Q: What does GGA-PBEsol give for SmHO2 (space group P2_1/m, no. 11)?
A: The mean distance from the Sm site to its 7 nearest neighbours is 2.378 Å.